First-principles data

| Compound | Space group | Case | Theory | Remark | ΔEf [eV per atom] | lab value |
|---|---|---|---|---|---|---|
| AlInO3 | C2/m, no. 12 | - | LDA | doubtful: it includes the strain energy of another functional's geometry | -2.6 | - |
| MgLa2TiO6 | P21/c | - | PBE | - | -3.3 | - |
| BiSbS3 | Cm, no. 8 | - | r2SCAN+D3(BJ) | - | -0.4 | - |
| Y2Re4SiGeC2 | Amm2, no. 38 | - | r2SCAN+rVV10 | doubtful: it includes the strain energy of another functional's geometry | -0.5 | - |
| In2AlSbAs2 | P3m1, no. 156 | - | PBE+D3(BJ) | doubtful: it includes the strain energy of another functional's geometry | -0.1 | - |
| InGaBi2 | P-4m2, no. 115 | - | vdW-DF-cx | doubtful: it includes the strain energy of another functional's geometry | 0.0 | - |
| HfSnS2Se2 | P2/m, no. 10 | - | rev-vdW-DF2 | - | -0.9 | - |
| Bi4Sb4TeSe11 | Pm, no. 6 | - | MACE-MPA-0 (machine-learned potential) | doubtful: it includes the strain energy of another functional's geometry | -0.3 | - |
| BN | Fmm2, no. 42 | - | rSCAN | doubtful: it includes the strain energy of another functional's geometry | -1.4 | BN (phase not stated): formation enthalpy = -254.4 kJ/mol (298 K) |
| SbVSe4 | P2/m | sheet, 1 layer | PBE+D3(BJ) | - | -0.3 | - |
| In2GaB3Al2P8 | Pm | - | SCAN | doubtful: it includes the strain energy of another functional's geometry | -0.2 | - |
| CdCO3 | Pnma, no. 62 | - | r2SCAN | - | -1.5 | CdCO3 (G0_1, R-3c): formation enthalpy = -747 kJ/mol, or -1.55 eV/atom (298 K) |
| PdNiSi2 | Pmc21 | - | AM05 | doubtful: it includes the strain energy of another functional's geometry | -0.6 | - |
| Ta3Al3C5 | Cm, no. 8 | - | RPBE | - | -0.1 | - |
| TaGeSi | P3212 | - | PET-MAD-S 1.6 (machine-learned potential) | - | -0.3 | - |
| InAlN2 | Pmn21, no. 31 | - | SevenNet-0 (machine-learned potential) | - | -0.6 | - |